DFT results

Q: What does DFT-r2SCAN give for a Gd-on-Sr substitution in cubic TiSrO3?
A: The Bader charge on Gd for defect charge state q = +1 is 2.24 e.